Calculated properties

ScFe4Ga (space group F-43m), Co substituting for Fe, 1 in 16 by HSE06 -> electronic density of states near the Fermi level (within about 0.4 eV) 0.396 states/eV per atom, spin polarisation near the Fermi level -25.18 %, net μ_spin per cell 41.76 Bohr magnetons, largest on-site spin moment 3.057 Bohr magnetons
In2Ga2S3Se, free-standing 2D crystal by HSE06@PBE (remark: doubtful) -> VBM depth below vacuum 6.71 eV
Mg3S2Se (space group Immm), (100) surface, 5.6 Å film by HSE12s -> VBM depth below vacuum 5.23 eV
weberite-type Na2Te2O7, point defect N_{O} (3-fold site), 1 in 28 by optB88-vdW -> net μ_spin per cell 1 Bohr magnetons, largest on-site spin moment 0.508 Bohr magnetons
InAl4P5 (space group I-4m2, no. 119), point defect V_{P}^0 (site 2 of 3), 50-atom cell by r2SCAN -> net μ_spin per cell 1 Bohr magnetons, largest on-site spin moment 0.063 Bohr magnetons
CaPd2Sn, (001) film, about 11 Å thick (on the ordered crystal's own axes) by HSE12 -> electronic density of states near the Fermi level (within about 0.2 eV) 0.273 states/eV per atom
HfTi2O, (100) thin film, about 9 Å thick (on the ordered crystal's own axes), with Ge for the outermost Ti by HSE06 -> electronic density of states near the Fermi level (within about 0.2 eV) 0.437 states/eV per atom
W7Co6 (space group R-3m, no. 166) by HSE06 -> electronic density of states near the Fermi level (within about 0.4 eV) 0.514 states/eV per atom
Rb2WClI2Br3 (space group Fmm2, no. 42) by r2SCAN -> volume 35.0 A^3/atom
stannite-type Cu2HgSiTe4, point defect In_{Cu}, 1 in 8 by MACE-MPA-0 (machine-learned potential) -> substitution energy E_sub 0.39 eV
Ir4Ga3Al (space group P4/mmm, no. 123), point defect He_{i}^0, 32-atom cell, from the pure elements by r2SCAN+SOC (remark: doubtful: it includes the strain energy of another functional's geometry) -> E_f 4.79 eV
NbW7 (space group P4/mmm), Ti substituting for W (site 4 of 4), 1 in 28 by HSE06 -> substitution energy E_sub -0.22 eV